DFT results

BaSn2P2 (space group R-3m)
functional: r2SCAN+rVV10
free path beyond which half of the heat is carried at 300 K by the Boltzmann equation in r2SCAN: 33.6 nm
share of the heat-carrying phonons' scattering that is by four-phonon collisions at 300 K by the Boltzmann equation in r2SCAN: 21.6 %

Sr₂MnSbO₆ (space group I4/m, tetragonal)
functional: r²SCAN
free path beyond which half of the heat is carried at 300 K by the Boltzmann equation in r2SCAN: 20.0 nm
share of the heat-carrying phonons' scattering that is by four-phonon collisions at 300 K by the Boltzmann equation in r2SCAN: 10.0 %

InAl11O17 (space group P63/mmc)
functional: r²SCAN
free path beyond which half of the heat is carried at 300 K by the Boltzmann equation in r2SCAN: 16.3 nm
share of the heat-carrying phonons' scattering that is by four-phonon collisions at 300 K by the Boltzmann equation in r2SCAN: 12.0 %

MnSb₂Se₄ (space group C2/m, monoclinic)
functional: r2SCAN+rVV10
free path beyond which half of the heat is carried at 300 K by the Boltzmann equation in r2SCAN: 12.4 nm
share of the heat-carrying phonons' scattering that is by four-phonon collisions at 300 K by the Boltzmann equation in r2SCAN: 8.0 %